Calculated properties

r2SCAN meta-GGA gives Sr2NiPtZn6 (space group Fm-3m) a CIELAB lightness L* of 69, a colour parameter a* of 6, a b* value of -8 and a colour coordinate C* (CIELAB) of 10. r2SCAN meta-GGA predicts that Au5Cu5Zn2 (space group C2/m, monoclinic) has a CIELAB lightness L* of 87, a colour parameter a* of 3, a b* value of 17 and a colour coordinate C* (CIELAB) of 17. r²SCAN+rVV10 gives Bi4CuLa2 (space group P-4m2, tetragonal) a CIELAB lightness L* of 71, a colour parameter a* of 0.00, a b* value of -2 and a colour coordinate C* (CIELAB) of 2. r2SCAN meta-GGA gives CeMg3 (space group Fm-3m) a CIELAB lightness L* of 81, a colour parameter a* of 1, a b* value of 0.00 and a colour coordinate C* (CIELAB) of 1. r2SCAN meta-GGA gives Ge4Ni15Zr (space group P4/mmm, tetragonal) a CIELAB lightness L* of 84, a colour parameter a* of 0.00, a b* value of 9 and a colour coordinate C* (CIELAB) of 9. r2SCAN meta-GGA predicts that IrMg3Si3 (space group C2/m, monoclinic) has a CIELAB lightness L* of 75, a colour parameter a* of 0.00, a b* value of -2 and a colour coordinate C* (CIELAB) of 2. r²SCAN+rVV10 gives As3Bi4Se (space group Pm, monoclinic) a CIELAB lightness L* of 90, a colour parameter a* of 0.00, a b* value of -2 and a colour coordinate C* (CIELAB) of 2. r2SCAN meta-GGA gives LaRuSiN (space group P4/nmm) a CIELAB lightness L* of 66, a colour parameter a* of -7, a b* value of 0.00 and a colour coordinate C* (CIELAB) of 7.